DFT results

According to DFT (r2SCAN), the Ta-Pd-Al compound TaPd8Al2 (C2/m) has a volume-normalised absorption cross-section of a small spherical particle in water over 400–700 nm of 12 μm²/μm³ and a volume-normalised absorption cross-section of a small spherical particle in water over 700–1350 nm of 5.0 μm²/μm³.
At the r2SCAN+SOC level, potassium difluorophosphate (KPO2F2) (Pnma) shows a VB spin splitting of 0.00 meV, a linear spin-splitting coefficient for holes of 0.00 eV Å, a conduction-band spin splitting of 0.00 meV and a conduction-band spin-splitting coefficient α of 0.00 eV Å.